Calculated properties

According to DFT (PBEsol), the (010) monoclinic AcCN$_2$F surface (space group P2$_1$/m, monoclinic) (8.2 Å film) has an E$_{vac}$ − E$_{VBM}$ of 4.8 eV.
At the hybrid DFT (HSE06) level, the (11$\bar{2}$0) rhombohedral In$_5$NAs$_3$Sb surface (space group R3m, rhombohedral) (4.2 Å film) shows an E$_{vac}$ − E$_{VBM}$ of 5.6 eV.
According to WC, a (100)-oriented film of Ba$_2$OHI (about 12 Å thick (on the ordered crystal's own axes)) has an E$_{vac}$ − E$_{VBM}$ of 4.2 eV.
According to HSEsol, the (110) monoclinic CsZnI$_3$ surface (space group C2/m, monoclinic) (8.2 Å film) has an E$_{vac}$ − E$_{VBM}$ of 6.7 eV.
At the rVV10 level, a sheet of Sn2O3 (space group R-3) (1 layer) shows an E$_{vac}$ − E$_{VBM}$ of 5.7 eV.
According to HSE12, the (100) tetragonal HgZn$_2$Te$_3$ surface (space group I$\bar{4}$m2, tetragonal) (6.6 Å film) has an E$_{vac}$ − E$_{VBM}$ of 5.7 eV.
At the DFT (PBEsol) level, the (101) scheelite-type YVO$_4$ surface (13.7 Å film) shows an E$_{vac}$ − E$_{VBM}$ of 6.0 eV.
At the hybrid DFT (HSE06) level, the (11-20) surface of SrAg2Te2 (space group P-3m1) (11.6 Å film) shows an E$_{vac}$ − E$_{VBM}$ of 4.8 eV.
At the HSEsol level, the neutral selenium vacancy (3-fold site) in a sheet of YHSe$_2$ (32-atom cell) (remark: doubtful) shows an E$_{vac}$ − E$_{VBM}$ of 6.7 eV.
According to r²SCAN+rVV10, the (10-10) surface of wurtzite CdTe (space group P63mc) (4.0 Å film) has an E$_{vac}$ − E$_{VBM}$ of 5.6 eV. When CdTe (F-43m) is measured, the ionisation energy is 5.72 eV.
At the DFT-LDA level, the (001) surface of IrAsTe (space group P21/c) (15.5 Å film) shows an E$_{vac}$ − E$_{VBM}$ of 5.1 eV.
According to r²SCAN+D3(BJ), a two-dimensional (2D) nanosheet of rhombohedral CdSnSeTe (space group R3m, rhombohedral) (1 layer) (remark: doubtful) has an E$_{vac}$ − E$_{VBM}$ of 4.8 eV.